DFT results

hydroxylated monoclinic HfO2(-111), with 2.3 terminal OH and 2.3 bridging OH per nm², C atom (in C6H17HfN2; bonded to 3 H and N; one of 2 alike) of the adsorbed product of the step O-Hf(NEtMe)3* → O-HfH(NEtMe)2* + MeN=CHMe (earlier: Hf(NEtMe)4 binds at O-H and loses NEtMe as HNEtMe), coverage 0.76 per nm² / r2SCAN on r2SCAN+rVV10 geometries (remark: the product may have lower forms) / C Bader charge (ground state): 0.41 e / Bader charge on C in the core-hole state, including the charge of the hole: -0.73 e / extra electrons in the adsorbate's Bader volumes with the core hole relative to the ground state (overestimate of charge transfer): 0.18 / highest minus lowest initial-state C 1s core-level shift (CLS) among like atoms: 0.08 eV
amorphous SiO2 with 4.1 Si-CH3 groups/nm², C atom (in C5H8O2; bonded to H and 2 C, and to C of the surface) of reacted acetylacetone (enol) (turned into C6H11O2 (with CH3 from the slab, on Si)), coverage 0.69 per nm² / r2SCAN on r2SCAN+rVV10 geometries (remark: one small patch, and a learned potential made the glass; other products may be lower) / C Bader charge (ground state): -0.04 e / Bader charge on C in the core-hole state, including the charge of the hole: -1.05 e / extra electrons in the adsorbate's Bader volumes with the core hole relative to the ground state (overestimate of charge transfer): 0.56
clean Rh(111) surface, C atom (bonded to 3 H and C; 6.5 Å above the adsorbate-free surface's top heavy atom) of intact adsorbed Si(OEt)4, coverage 1.01 per nm² / r2SCAN on r2SCAN+rVV10 geometries (remark: the hole is probably overscreened in this small cell; a charge-transfer final state, so the main line may lie higher) / Bader charge on C in the core-hole state, including the charge of the hole: -1.21 e / extra electrons in the adsorbate's Bader volumes with the core hole relative to the ground state (overestimate of charge transfer): 0.75
Ru(0001) with a quarter monolayer of atomic oxygen adsorbed at hcp hollows in a (2×2) arrangement, C atom (bonded to 2 H and 2 C; one of 2 alike) of intact adsorbed (benzene)(1,3-cyclohexadiene)ruthenium, coverage 0.99 per nm² / r2SCAN on r2SCAN+rVV10 geometries (remark: the hole is probably overscreened in this small cell) / Bader charge on C in the core-hole state, including the charge of the hole: -1.06 e / extra electrons in the adsorbate's Bader volumes with the core hole relative to the ground state (overestimate of charge transfer): 0.38
clean W(110) surface, C atom (bonded to H and 2 C, and to 2 W of the surface; one of 2 alike) of intact adsorbed aniline, coverage 0.88 per nm² / r2SCAN on r2SCAN+rVV10 geometries / C Bader charge (ground state): -0.23 e / Bader charge on C in the core-hole state, including the charge of the hole: -1.23 e / extra electrons in the adsorbate's Bader volumes with the core hole relative to the ground state (overestimate of charge transfer): 0.84 / highest minus lowest initial-state C 1s core-level shift (CLS) among like atoms: 0.13 eV
gaseous bis(pentamethylcyclopentadienyl)strontium (Sr(C5Me5)2), C atom (bonded to 3 C and Sr; one of 10 alike), isolated molecule / r2SCAN on r2SCAN+rVV10 geometries / C Bader charge (ground state): -0.12 e / Bader charge on C in the core-hole state, including the charge of the hole: -1.26 e / highest minus lowest initial-state C 1s core-level shift (CLS) among like atoms: 0.05 eV
bare α-Al2O3(0001), C atom (bonded to 2 H, C and Al; C-C 1.54 Å, C-Al 2.00 Å) of intact adsorbed AlEt3, coverage 0.73 per nm² / r2SCAN on r2SCAN+rVV10 geometries (remark: at best metastable, as a reacted form is lower) / C Bader charge (ground state): -0.59 e / Bader charge on C in the core-hole state, including the charge of the hole: -1.28 e / extra electrons in the adsorbate's Bader volumes with the core hole relative to the ground state (overestimate of charge transfer): 0.11
(2×1)-reconstructed Si(100) surface with one Si–OH and one Si–H per dimer, all Si–OH on the same side of the row, C atom (in C2H4O; bonded to 3 H and C) of reacted MeCHO (inserted into a surface Si-Si bond), coverage 0.85 per nm² / r2SCAN on r2SCAN+rVV10 geometries (remark: other products may be lower) / C Bader charge (ground state): -0.01 e / Bader charge on C in the core-hole state, including the charge of the hole: -1.10 e / extra electrons in the adsorbate's Bader volumes with the core hole relative to the ground state (overestimate of charge transfer): 0.22
clean Cu(111) surface, C atom (in C6H16NSi; bonded to 3 H and C; one of 4 alike) of reacted SiH3(NiPr2) (split into C6H16NSi (on Cu) and H (on Cu)), coverage 1.14 per nm² / r2SCAN on r2SCAN+rVV10 geometries (remark: other products may be lower; the hole is probably overscreened in this small cell; a charge-transfer final state, so the main line may lie higher) / Bader charge on C in the core-hole state, including the charge of the hole: -1.11 e / extra electrons in the adsorbate's Bader volumes with the core hole relative to the ground state (overestimate of charge transfer): 0.66
4H-silicon carbide [P63mc, hexagonal], B at the Si position neighboring F at the C position (B_Si–F_C), 4H polytype, charge +2, on the Si site with 4 C at 1.88 to 1.89 Å and the C site with 4 Si at 1.88 to 1.90 Å / r²SCAN / Bader charge of one C atom 2.1 Å from the defect center: -2.61 e / mean Bader charge on 2 C atoms at 2.2 Å from the defect centre: -2.60 e / mean Bader charge on 2 Si atoms at 2.6 Å from the defect centre: 2.77 e / Bader charge of one Si atom 2.8 Å from the defect center: 2.66 e / Bader charge of one C atom 3.1 Å from the defect center: -2.72 e / mean Bader charge on 4 C atoms at 3.2 Å from the defect centre: -2.72 e
clean Mo(110) surface, C atom (in C2H6Ga; bonded to 3 H and Ga, and to Mo of the surface) of the adsorbed product of the step GaMe3 → GaMe2* + Me*, coverage 0.89 per nm² / r2SCAN on r2SCAN+rVV10 geometries (remark: the product may have lower forms) / C Bader charge (ground state): -0.48 e / Bader charge on C in the core-hole state, including the charge of the hole: -1.25 e / extra electrons in the adsorbate's Bader volumes with the core hole relative to the ground state (overestimate of charge transfer): 0.64
amorphous InGaZnO4 with 6.9 OH per nm², C atom (in CH3; bonded to 3 H, and to Ga of the surface) of reacted AlMe3 (split into C2H6Al (on O) and CH3 (on Ga)), coverage 0.86 per nm² / r2SCAN on r2SCAN+rVV10 geometries (remark: one small patch, and a learned potential made the glass; the surface is metastable, as it has a lower form; other products may be lower) / C Bader charge (ground state): -0.38 e / Bader charge on C in the core-hole state, including the charge of the hole: -1.23 e / extra electrons in the adsorbate's Bader volumes with the core hole relative to the ground state (overestimate of charge transfer): 0.39